PBEsol gives Ba<sub>3</sub>Sr<sub>3</sub>BiSb<sub>2</sub>Cl<sub>3</sub> [Cm, no. 8] a directional harmonic mean hole mass ⟨1/m<sub>h</sub>*⟩⁻¹ of 0.464 m_0, a Voigt–Reuss–Hill shear modulus of 10.37 GPa, a VRH-averaged elastic modulus E of 26.92 GPa, an ω<sub>max</sub>(Γ) of the simulation cell of 133.3 cm-1, an enthalpy of mixing ΔH<sub>mix</sub> from the R3m end members BaSrSbCl and BaSrBiCl of 0.066 meV/atom and an isotropic Poisson ratio (VRH) of 0.297.

vdW-DF2 gives Au substituting for Se (site 1 of 2) in epsilon-InSe [P-6m2] (1 in 16) (remark: doubtful: the moment doesn't fit the electron count, so bands are partly filled on this k-mesh) a M<sub>tot</sub> per cell of 0.806 Bohr magnetons and a largest on-site spin moment of 0.066 Bohr magnetons.

SCAN gives a neutral N interstitial in Mg15Bi [P-6m2] (32-atom cell) a DOS near E<sub>F</sub> (about ±0.4 eV) of 0.401 states/eV per atom.

PET-OMat-S (machine-learned potential) gives the (11-20) surface of PtCu2 [P-3m1] (5.3 Å film) a surface formation energy of 1.80 J m⁻².

LDA gives the V<sub>In</sub>[0] defect in Pd<sub>3</sub>Au<sub>2</sub>In<sub>2</sub> [R-3m, no. 166] (28-atom supercell) a DOS near E<sub>F</sub> (about ±0.4 eV) of 0.398 states/eV per atom.

LDA predicts that a neutral C interstitial in TaNb2SiC4 [P3m1] (32-atom cell, from the pure elements) (remark: doubtful: it includes the strain energy of another functional's geometry) has an E<sub>f</sub> of 1.61 eV.

r2SCAN gives the Sc<sub>i</sub>[0] defect in ScCu<sub>6</sub>O<sub>8</sub> [Fm-3m, no. 225] (30 atoms per supercell, pure elements as reference) an E<sub>f</sub> of -3.67 eV.

GAM predicts that the As<sub>S</sub> defect (site 4 of 7) in In<sub>8</sub>SeS<sub>7</sub> [Pm, no. 6] (1/14 substitution) (remark: doubtful: it includes the strain energy of another functional's geometry) has a substitution energy E<sub>sub</sub> of 2.15 eV.

r2SCAN+rVV10 gives P substituting for S (site 1 of 8) in BeCdZn2S4 [Cm] (1 in 16) (remark: doubtful: it includes the strain energy of another functional's geometry) a substitution energy E<sub>sub</sub> of 2.45 eV.

optB88-vdW gives the Ga<sub>Si</sub> defect in Sc<sub>3</sub>Zn<sub>4</sub>Si<sub>2</sub> [P31m, no. 157] (1/6 substitution) a DOS near E<sub>F</sub> (about ±0.4 eV) of 0.345 states/eV per atom.

PBEsol predicts that the V<sub>Al</sub>[0] defect (site 2 of 3) in InAl<sub>5</sub>P<sub>6</sub> [C222, no. 21] (24 atoms per supercell, pure elements as reference) (remark: doubtful: the cell, or its vacuum, may be too small for this result) has an E<sub>f</sub> of 3.96 eV.

r2SCAN predicts that the Ir<sub>Ru</sub> defect in NbRuNiAl [I-4m2, no. 119] (1/8 substitution) has a substitution energy E<sub>sub</sub> of -0.45 eV.

HSE06 gives the (11-20) surface of Ti2Mo3 [R-3m] (8.8 Å film) an electron work function of 4.72 eV.

HSE03 gives WCoPt2 [I4/mmm] a theoretical band gap of 0.00 eV.

HISS gives the (11-20) surface of BaMg2Zn2Ge2 [R-3m] (4.5 Å film) (remark: doubtful: this k-mesh is coarse for a metal) an electron affinity (EA) of 3.05 eV.

r2SCAN+rVV10 predicts that the (11-20) surface of corundum-type In2O3 [R-3c] (11.0 Å film) has a surface formation energy of 1.74 J m⁻².

r2SCAN predicts that Sr<sub>2</sub>CaAg<sub>2</sub>Al<sub>7</sub> [C2/m, no. 12] has an a-axis lattice constant of 9.893 Å, a length of lattice vector b of 5.714 Å and a unit-cell parameter c of 9.652 Å.

vdW-DF3-opt1 gives the Ga<sub>Cd</sub> defect in stannite Cu<sub>2</sub>CdGeTe<sub>4</sub> (1/5 substitution) (remark: doubtful: it includes the strain energy of another functional's geometry) a substitution energy E<sub>sub</sub> of 0.18 eV.

SOGGA gives MgZnGa<sub>4</sub>O<sub>8</sub> [C2/m, no. 12] a theoretical maximum gap around the Fermi energy of 1.634 eV and a theoretical E<sub>gap</sub> (HOMO-LUMO) of 1.634 eV. Measurements on Zn0.5Mg0.5Ga2O4 (alloy, spinel, Fd-3m) find a band gap of 4.75 eV (single crystal).

BLYP predicts that Ba<sub>2</sub>CdP<sub>2</sub> [Cmc2<sub>1</sub>, no. 36] has a theoretical band gap of 0.81 eV.

PET-OMat-S (machine-learned potential) predicts that the Pt<sub>Mg</sub>[0] defect (4-fold site) in Mg<sub>6</sub>RhPt [C2/m, no. 12] (32 atoms per supercell, pure elements as reference) has an E<sub>f</sub> of -0.47 eV.

HSE06 gives VNi2Ru2Si3 [P-4m2] a theoretical band gap of 0.00 eV.

r2SCAN predicts that the V<sub>Ni</sub>[0] defect (11-fold site) in Pd<sub>3</sub>Ni<sub>3</sub>Ag<sub>2</sub>Sn<sub>4</sub> [P2/m, no. 10] (24 atoms per supercell, pure elements as reference) has an E<sub>f</sub> of -0.05 eV.

PBEsol gives a (111)-cut slab of Ti<sub>3</sub>Te (~7 Å thick, outermost Ti replaced by Hf) an electron work function of 4.11 eV.